Calculated properties

With r2SCAN, we obtain for InGa3P3Sb (space group P3m1) a ρ_calc of 4.721 g/cm3, an average distance from each atom to its closest neighbor of 2.428 Å, a lattice constant a of 4.045 Å, a c-axis length of 13.37 Å and a ⟨dNN⟩ (P site, 4-fold coordination) of 2.459 Å.
Calculations on LiTiZnGa (space group Pmmm) with r2SCAN yield a ρ_calc of 5.241 g/cm3, an average distance from each atom to its closest neighbor of 2.674 Å, a lattice constant a of 3.078 Å, a b of 4.375 Å, a c-axis length of 4.469 Å and a ⟨dNN⟩ (Li site, 12-fold coordination) of 2.830 Å.
Calculations on Ca2Ir2Ag (space group Immm) with r2SCAN yield a ρ_calc of 8.905 g/cm3, an average distance from each atom to its closest neighbor of 2.722 Å and a mean Ir–neighbor distance (10 nearest neighbors) of 2.924 Å.
With r2SCAN, we obtain for YNi4Cu (space group F-43m) a ρ_calc of 8.163 g/cm3, an average distance from each atom to its closest neighbor of 2.528 Å, a lattice constant a of 6.805 Å and a ⟨dNN⟩ (Y site, 16-fold coordination) of 2.854 Å.
With r2SCAN, we obtain for MgCd3Se3S (space group R3m) a ρ_calc of 4.801 g/cm3, an average distance from each atom to its closest neighbor of 2.545 Å, a lattice constant a of 8.515 Å, a c-axis length of 10.42 Å, a mean S–neighbor distance (4 nearest neighbors) of 2.542 Å and a mean Se–neighbor distance (4 nearest neighbors) of 2.629 Å.
Calculations on TaNb3Pt (space group Cm) with r2SCAN yield a ρ_calc of 12.60 g/cm3, an average distance from each atom to its closest neighbor of 2.749 Å, a lattice constant a of 13.33 Å, a b of 4.682 Å, a c-axis length of 2.784 Å and a conventional unit-cell parameter β of 96.68 °.
With r2SCAN, we obtain for Ca2AlTaO6 (space group Fm-3m) a ρ_calc of 5.657 g/cm3, an average distance from each atom to its closest neighbor of 2.050 Å, a lattice constant a of 7.669 Å and a ⟨dNN⟩ (Ca site, 12-fold coordination) of 2.712 Å.
Calculations on CaI2 (space group P-62m) with r2SCAN yield a ρ_calc of 4.619 g/cm3, an average distance from each atom to its closest neighbor of 3.321 Å, a lattice constant a of 8.592 Å, a c-axis length of 4.957 Å and a mean Ca–neighbor distance (9 nearest neighbors) of 3.445 Å. Measurements on CaI2 (hexagonal, P-3m1) find a density of 3.96 g/cm³.
Calculations on Ag2GeTe2S (space group Cmc21) with r2SCAN yield a ρ_calc of 5.699 g/cm3, an average distance from each atom to its closest neighbor of 2.471 Å, a lattice constant a of 13.21 Å, a b of 7.403 Å, a c-axis length of 6.861 Å and a nearest-neighbor distance averaged over S atoms of 2.317 Å.
With r2SCAN, we obtain for HfPdZn2 (space group P4/mmm) a ρ_calc of 10.63 g/cm3, an average distance from each atom to its closest neighbor of 2.736 Å, a lattice constant a of 3.869 Å, a c-axis length of 4.337 Å and a ⟨dNN⟩ (Zn site, 12-fold coordination) of 2.849 Å.
Calculations on Lu2Se3 (space group C2/m) with r2SCAN yield a ρ_calc of 7.209 g/cm3, an average distance from each atom to its closest neighbor of 2.790 Å, a lattice constant a of 6.933 Å, a b of 12.00 Å, a c-axis length of 6.898 Å and a conventional unit-cell parameter β of 109.6 °.
Calculations on Nb2Ti2C3 (space group R3m) with r2SCAN yield a ρ_calc of 6.266 g/cm3, an average distance from each atom to its closest neighbor of 2.141 Å, a lattice constant a of 3.134 Å, a c-axis length of 29.69 Å and a d_avg (Ti site to first-shell neighbours) of 2.176 Å.